DFT results

| crystal | symmetry | case | theory | remark | result |
|---|---|---|---|---|---|
| 4H-Ag | - | substitutional gallium atom (site 2 of 2), doped with 6.25% gallium | HISS | - | DOS within ~0.4 eV of E_F 0.273 states/eV per atom |
| K2H2MnOF5 | P21/m, #11 | substitutional phosphorus impurity at the oxygen site, 1/4 substitution | HSEsol | not the ground state | computed widest gap in the density of states around E_F 2.779 eV; computed energy gap between occupied and unoccupied states 2.779 eV; M_tot per cell 17 μ_B; maximum site-projected spin moment 3.434 μ_B |